Computed values

| crystal | space group | case | theory | result |
|---|---|---|---|---|
| AuCuSn2 | - | (10-10) film, about 7 Å thick, with Ga for the outermost Sn | revPBE | density of states within about 0.2 eV of the Fermi level 0.387 states/eV per atom |
| Fe3Ni2 | - | (110) film, about 8 Å thick ({321} on the underlying cubic axes), with Ru for the outermost Fe | DFT-PBE | density of states within about 0.2 eV of the Fermi level 1.096 states/eV per atom; spin polarisation near the Fermi level -29.70 %; largest spin moment on one atom 2.691 μB |
| NiCoGeSi | P21 | - | DFT-PBE | density of states within about 0.2 eV of the Fermi level 0.474 states/eV per atom |
| FeB (iron monoboride) | Cmcm | (001) facet, 10.3 Å thick film | DFT-PBE | density of states within about 0.2 eV of the Fermi level 0.774 states/eV per atom; spin polarisation near the Fermi level -52.30 %; largest spin moment on one atom 1.785 μB |
| α-Ti | P63/mmc | (0001) surface, 6.9 Å film | PW91 | density of states within about 0.2 eV of the Fermi level 2.053 states/eV per atom |
| face-centered cubic ruthenium(111) | - | 6.6 Å thick film | DFT-PBEsol | density of states within about 0.2 eV of the Fermi level 0.996 states/eV per atom |
| α-PtTi(001) | - | 14.5 Å thick film | PW91 | density of states within about 0.2 eV of the Fermi level 1.001 states/eV per atom |
| W6C5(110) | C2/m | 8.7 Å thick film | DFT-PBE | density of states within about 0.2 eV of the Fermi level 0.369 states/eV per atom |